CuCdGaS3 [Cm] | DD-r2SCANH with spin-orbit coupling | difference between the lowest direct and fundamental band gaps (E_dir − Eg) in DD-r2SCANH 0.00 eV
ordered CuGa0.5Al0.5Se2 [I-4] | DD-r2SCANH with spin-orbit coupling | difference between the lowest direct and fundamental band gaps (E_dir − Eg) in DD-r2SCANH 0.00 eV
Ca3SbI3 [I4132] | DD-r2SCANH with spin-orbit coupling | difference between the lowest direct and fundamental band gaps (E_dir − Eg) in DD-r2SCANH 0.00 eV
BaTi4O9 [Pmmn] | DD-r2SCANH with spin-orbit coupling | difference between the lowest direct and fundamental band gaps (E_dir − Eg) in DD-r2SCANH 0.25 eV
Ba2HfO4 [I4/mmm] | DD-r2SCANH with spin-orbit coupling | difference between the lowest direct and fundamental band gaps (E_dir − Eg) in DD-r2SCANH 0.14 eV
LiSr2ReN4 [P21/m] | DD-r2SCANH with spin-orbit coupling | difference between the lowest direct and fundamental band gaps (E_dir − Eg) in DD-r2SCANH 0.00 eV
Cu2InGaTe4 [I-4] | DD-r2SCANH with spin-orbit coupling | difference between the lowest direct and fundamental band gaps (E_dir − Eg) in DD-r2SCANH 0.00 eV
ordered CdGeAs1.5P0.5 [C2] | DD-r2SCANH with spin-orbit coupling | difference between the lowest direct and fundamental band gaps (E_dir − Eg) in DD-r2SCANH 0.00 eV
CaI2·2H2O [C2/m] | DD-r2SCANH with spin-orbit coupling | difference between the lowest direct and fundamental band gaps (E_dir − Eg) in DD-r2SCANH 0.00 eV
ordered CuGa0.5Al0.5S2 [I-4] | DD-r2SCANH with spin-orbit coupling | difference between the lowest direct and fundamental band gaps (E_dir − Eg) in DD-r2SCANH 0.00 eV